| Formula | System | Theory | Remark | s-electron gain inside the atomic sphere vs. the same atom with no defect |
|---|---|---|---|---|
| amorphous InGaZnO4 | In atom (with a share of the trapped electrons; neighbours O at 2.08, 2.17 and 2.26 Å; nearest metal Ga at 2.64 Å; 1.57 Å from the defect) at an O vacancy holding one H (charge -1; as H on metal; the missing O was bonded to 1 In, 1 Ga and 1 Zn; nearest metals In at 1.6 Å, Ga at 1.7 Å, Zn at 2.5 Å, Zn at 2.7 Å and Ga at 3.7 Å) | r2SCAN meta-GGA | a learned potential made the glass; metals trap two of the electrons, and in HSE06 such forms are almost never as stable as charge +1 | 0.14 |
| non-crystalline In–Ga–Zn oxide with [In]:[Ga]:[Zn] = 2:1:2 | In atom (with a share of the trapped electrons; neighbours O at 2.09, 2.16, 2.26 and 2.30 Å; nearest metal Ga at 2.59 Å; 3.62 Å from the defect) at an O vacancy holding one H (charge -1; as H on metal; the missing O was bonded to 2 Ga and 1 Zn; nearest metals Zn at 1.7 Å, Ga at 1.8 Å, Ga at 2.6 Å, Zn at 2.9 Å and In at 3.2 Å) | r2SCAN meta-GGA | a learned potential made the glass; it may ionize in a larger cell; metals trap two of the electrons, and in HSE06 such forms are almost never as stable as charge +1; includes a lasting rearrangement of the glass | 0.15 |
| non-crystalline In–Ga–Zn oxide with [In]:[Ga]:[Zn] = 1:1:2 | Ga atom (with a share of the trapped electrons; neighbours O at 1.89, 1.92 and 1.93 Å; nearest metal Ga at 2.47 Å; 1.39 Å from the defect) at an O vacancy (charge 0; the missing O was bonded to 2 Ga and 1 Zn; nearest metals Ga at 1.4 Å, Ga at 1.4 Å, Zn at 2.1 Å, In at 3.1 Å and Zn at 3.2 Å) | r2SCAN meta-GGA | a learned potential made the glass | 0.12 |
| amorphous In-Ga-Zn oxide (In:Ga:Zn = 1:3:2) | Ga atom (with a share of the trapped electrons; neighbours O at 1.88, 1.90 and 1.98 Å; nearest metal Ga at 2.57 Å; 1.41 Å from the defect) at an O vacancy (charge 0; the missing O was bonded to 3 Ga; nearest metals Ga at 1.4 Å, Ga at 1.7 Å, Ga at 1.9 Å, Zn at 3.5 Å and Zn at 3.5 Å) | r2SCAN meta-GGA | a learned potential made the glass | 0.09 |
| non-crystalline In–Ga–Zn oxide with [In]:[Ga]:[Zn] = 10:1:1 | In atom (with a share of the trapped electrons; neighbours O at 2.07, 2.08 and 2.20 Å; nearest metal Zn at 3.06 Å; 2.7 Å from the defect) at interstitial H (charge -1; as a hydroxyl; nearest metals In at 2.6 Å, In at 2.6 Å, In at 2.6 Å, In at 2.7 Å and In at 3.4 Å) | r2SCAN meta-GGA | a learned potential made the glass; it may ionize in a larger cell; metals trap two of the electrons, and in HSE06 such forms are almost never as stable as charge +1 | 0.15 |